At the hybrid DFT (HSE06) level, BaLaNiSbO6 (space group Cm) shows a largest spin moment on one atom of 1.733 μB. At the DFT (r2SCAN) level, Cl$_5$CuFr$_2$ (space group P4/mmm) (remark: doubtful: the k-mesh, or the interpolation on it, may be too coarse) shows a largest spin moment on one atom of 0.535 μB. According to r2SCAN+rVV10+SOC, Br$_6$Ni$_2$Pb (space group P-31m) has a largest spin moment on one atom of 1.527 μB and a largest orbital moment on one atom, in size of 0.069 μB. At the DFT (PBEsol) level, La$_2$Mn$_2$O$_5$ (space group Pbam) (under +1.5% shear between [001] and [010]) shows a largest spin moment on one atom of 2.936 μB, an energy relative to the unstrained cell of 0.481 meV/atom and a shear stress of 0.850 GPa. According to PBEsol+SOC, Ni3Mg (space group I4/mmm) has a largest spin moment on one atom of 0.424 μB and a largest orbital moment on one atom, in size of 0.057 μB. According to DD-r2SCANH, Cl$_6$HgMnNa$_2$ (space group R3) has a largest spin moment on one atom of 4.580 μB. At the MS1 level, cubic perovskite F$_3$NiTl (space group Pm-3m) (under biaxial strain of +2% in the (110) plane) shows a largest spin moment on one atom of 1.745 μB. According to OFR2, Ca$_2$MnO$_3$ (space group Immm) (under uniaxial strain of +2.4% in the [010] direction) has a largest spin moment on one atom of 4.425 μB. According to hybrid DFT (HSE06), PbCu3O4 (space group Pc) has a largest spin moment on one atom of 0.607 μB. According to HSEsol, GdHO$_2$ (space group P2$_1$/m) has a largest spin moment on one atom of 6.867 μB. According to DFT (PBEsol), AgGdOSe (space group P4/nmm) (under biaxial strain of +4.5% in the (001) plane) has a largest spin moment on one atom of 6.769 μB, an energy relative to the unstrained cell of 30.70 meV/atom and a mean in-plane stress, positive in tension of 5.631 GPa. According to PBE+U, AsCo$_2$O$_6$Sb (space group Cmcm) has a largest spin moment on one atom of 2.720 μB. At the SOGGA level, C10H22MnN4O16P4 (space group P-1) (at 2.5 GPa) shows a largest spin moment on one atom of 4.498 μB. At the r2SCAN+D3(BJ) level, F$_6$IrO$_2$P (space group Cmmm) shows a largest spin moment on one atom of 1.282 μB. According to HSE12s, F$_6$MoNb (space group Fm-3m) has a largest spin moment on one atom of 2.575 μB. At the DFT (PBEsol) level, AgF$_6$Ru (space group R-3) shows a largest spin moment on one atom of 1.973 μB.